DFT results

According to harmonic transition-state theory on r2SCAN+rVV10//rev-vdW-DF2, the reaction NiCp(NO)* → Ni(cyclo[CCHCHCHCH])(NO)* + H* on Ni/Si-terminated NiSi(111) precovered with 2.6 N(CH3)2 per nm² (surface cell area 1.16 nm²) (remark: the same calculation in rev-vdW-DF2 missed its lab check on clean surfaces' barriers; the layer rearranges into a higher form than its reference, and a lower one may exist; a lower path may have been missed; may be too fast, as any rise to the separated fragments isn't counted) has a log10 of the reactive uptake coefficient at 300 °C, excluding site blocking by the layer of 0.0.